First-principles data

MgScSe2I (I-4m2) by DFT (PBEsol) → Debye temperature from elastic constants 191.4 K
ordered Ge1.5Sn1.5N4 (R-3m) by PET-OMAD-S (machine-learned potential) → Debye temperature from elastic constants 605.8 K
ordered Na0.25Li0.75NbO3 (C2) by DFT (PBEsol) → Debye temperature from elastic constants 402.8 K
Li2AgNbS4 (P-42m) by DFT (PBEsol) → Debye temperature from elastic constants 196.6 K